c-BN, V_B-V_N associate, charge -1, spin 1/2, about Cs symmetry, nucleus: B with 4 N at 1.48 to 1.60 Å, 3.04 Å from the atom with the most spin, mean of 2 alike by PBEsol on HSE06 geometries -> isotropic hyperfine parameter a for ¹¹B -3.77 MHz, b(¹¹B) (A∥ = a + 2b) 0.72 MHz, nuclear quadrupole coupling constant of ¹¹B -1.06 MHz, integrated spin magnetization in the atom's Voronoi volume 0.000 electrons